DFT (PBEsol) predicts that Cd<sub>5</sub>SSe<sub>4</sub> (I-4m2) (remark: without LO-TO splitting) has a top zone-centre optical mode of 259 cm-1.
MS1 predicts that the (110) surface of Zr3Mn2Zn (P4/mmm) (9.0 Å film) has an E<sub>vac</sub> − E<sub>F</sub> of 4.0 eV.
TM gives the Pb<sub>Tl</sub> defect in F<sub>6</sub>NaRb<sub>2</sub>Tl (Fm-3m) (substituted fraction x = 1/4) (remark: doubtful: it includes the strain energy of another functional's geometry) a substitution energy E<sub>sub</sub> of -0.2 eV.
DFT (PBEsol) gives P substituting for O (site 1 of 3) in Ga2Al3O8 (C2/m) (1 in 16) a D(E) averaged from about 0.4 eV below to about 0.4 eV above E<sub>F</sub> of 0.101 states/eV per atom.
DFT (PBEsol) predicts that a neutral N vacancy (site 3 of 5) in TaWMo3N5 (P3m1) (40-atom cell) has a D(E) averaged from about 0.4 eV below to about 0.4 eV above E<sub>F</sub> of 0.467 states/eV per atom.
DFT (PBEsol) gives AsBa<sub>2</sub>Bi<sub>5</sub> (Cm) a cell volume per atom of 35 A^3/atom.
HSE06 hybrid DFT predicts that the V<sub>F</sub> (q = 0) defect in F<sub>3</sub>MoNa<sub>3</sub>O<sub>3</sub> (R3) (supercell size: 30 atoms) (remark: doubtful: the result may have an error that comes from the set-up or the analysis) has a maximum local spin moment of 0.382 Bohr magnetons.
MACE-MPA-0 (machine-learned potential) gives Cd<sub>2</sub>Fe<sub>7</sub>MnTa<sub>2</sub> (Pm) a cell volume per atom of 14 A^3/atom.
DFT (PBEsol) gives BaCoO<sub>6</sub>SrV (F-43m) an E<sub>form</sub> of -2.4 eV per atom.
HSE06 hybrid DFT gives the Sb<sub>Hf</sub> defect (next to 6 S) in a sheet of Hf<sub>2</sub>S<sub>5</sub>SeTi (25% Sb doping) (remark: doubtful: the k-mesh, or the interpolation on it, may be too coarse) an E<sub>vac</sub> − E<sub>F</sub> of 6.0 eV.
optB88-vdW gives Ni substituting for Mn (next to 8 Al and 4 Mn) in Mn5Al8 (R3m) (1 in 10) (remark: doubtful: it includes the strain energy of another functional's geometry) a substitution energy E<sub>sub</sub> of -0.3 eV.
MACE-MPA-0 (machine-learned potential) predicts that BaInGaO4 (Imma) has a highest Γ-point phonon frequency of the simulation cell of 586.4 cm-1.
DFT (PBEsol) predicts that the (010) surface plane of As<sub>4</sub>GaIn<sub>4</sub>Sb (Cm) (t<sub>film</sub> = 6.5 Å) has an electron affinity of 4.6 eV.
r2SCAN+SOC gives the (110) surface of InGaAsSb (P4mm) (16.1 Å film) an E<sub>surf</sub> of 0.2 J/m2.
DFT (PBEsol) gives the (10-10) surface plane of Hf<sub>6</sub>PtSe<sub>2</sub> (P-62m) (t<sub>film</sub> = 12.8 Å) a D(E) averaged from about 0.2 eV below to about 0.2 eV above E<sub>F</sub> of 0.803 states/eV per atom.
AM05 predicts that the H<sub>i</sub> (q = 0) defect in AgBa<sub>2</sub>In<sub>4</sub>Zn<sub>3</sub> (P-4m2) (supercell size: 30 atoms) has a D(E) averaged from about 0.4 eV below to about 0.4 eV above E<sub>F</sub> of 0.484 states/eV per atom.
r2SCAN+D4 gives Ag<sub>2</sub>BInS<sub>4</sub> (I-4) a CBM effective mass of 0.20 m_0.
rev-vdW-DF2 predicts that a sheet of SiAsS (P-1) (1 layer) has a CBM effective mass of 0.28 m_0.
r2SCAN meta-GGA predicts that Zn substituting for Al in LaCo4Al (P-6m2) (1 in 6) has a substitution energy E<sub>sub</sub> of 0.5 eV.
SCAN+rVV10 gives AsCu<sub>3</sub>S<sub>4</sub> (I-42m) a D(E) averaged from about 0.4 eV below to about 0.4 eV above E<sub>F</sub> of 0.186 states/eV per atom.
HSE06 hybrid DFT gives the (010) surface plane of Cu<sub>2</sub>NiSn<sub>4</sub> (C2/m) (t<sub>film</sub> = 6.2 Å) a D(E) averaged from about 0.2 eV below to about 0.2 eV above E<sub>F</sub> of 0.402 states/eV per atom.
SOGGA predicts that the (10-10) surface plane of Co<sub>3</sub>Ta (P6<sub>3</sub>/mmc) (t<sub>film</sub> = 8.8 Å) has an E<sub>vac</sub> − E<sub>F</sub> of 4.5 eV.
AM05 gives the O<sub>i</sub> (q = 0) defect in B<sub>4</sub>HfNb<sub>2</sub> (Immm) (35 atoms per supercell, pure elements as reference) (remark: doubtful: it includes the strain energy of another functional's geometry) a defect formation enthalpy ΔH<sub>f</sub> of -0.1 eV.
BLYP gives the V<sub>Ru</sub> (q = 0) defect in Ba<sub>2</sub>H<sub>6</sub>Ru (Fm-3m) (36 atoms per supercell, pure elements as reference) a defect formation enthalpy ΔH<sub>f</sub> of 5.6 eV.
DFT (PBEsol) predicts that the (010) surface of SrCa3Zn (Cm) (6.2 Å film) has a calculated energy band gap of 0.0 eV.
r2SCAN+D3(BJ) gives V substituting for W (7-fold site) in MoW2O8 (Amm2) (1 in 6) a D(E) averaged from about 0.4 eV below to about 0.4 eV above E<sub>F</sub> of 0.220 states/eV per atom.
optPBE-vdW predicts that the (100) surface of SrMn2C2 (I4/mmm) (5.3 Å film) has a D(E) averaged from about 0.2 eV below to about 0.2 eV above E<sub>F</sub> of 0.715 states/eV per atom, a DOS spin polarization near E<sub>F</sub> of -30.85 % and a maximum local spin moment of 2.124 Bohr magnetons.
DFT-LDA gives Pd substituting for Pt (site 3 of 3) in Co3Pt5 (P4/mmm) (20% Pd) a D(E) averaged from about 0.4 eV below to about 0.4 eV above E<sub>F</sub> of 1.186 states/eV per atom, a DOS spin polarization near E<sub>F</sub> of -48.59 %, a total magnetic moment per cell of 7.448 Bohr magnetons and a maximum local spin moment of 1.952 Bohr magnetons.
DFT (PBEsol) predicts that the V<sub>Sn</sub> (q = 0) defect (4-fold site) in AuBa<sub>2</sub>Pd<sub>4</sub>Sn<sub>3</sub> (P-4m2) (supercell size: 40 atoms) (remark: doubtful: it relaxed to a cell whose proportions differ from the given one's by over 8%) has a D(E) averaged from about 0.4 eV below to about 0.4 eV above E<sub>F</sub> of 0.516 states/eV per atom.
HSE06 hybrid DFT gives the (100) surface plane of GeS<sub>3</sub>Sc<sub>4</sub> (I4/mmm) (t<sub>film</sub> = 7.8 Å) a calculated energy band gap of 0.0 eV.
r2SCAN meta-GGA predicts that Ba substituting for La in LaPd2Au (Pmma) (1 in 8) has a length of lattice vector a of 5.430 Å, a cell length b of 4.372 Å, a c of 7.023 Å, an average distance from the dopant site to its 13 nearest neighbors of 3.375 Å and a relative variation of the volume per atom of 1.220 %.
r2SCAN+rVV10 predicts that the (111) surface plane of Ga<sub>2</sub>NSc<sub>6</sub> (Fm-3m) (t<sub>film</sub> = 20.1 Å) has an E<sub>vac</sub> − E<sub>F</sub> of 3.9 eV.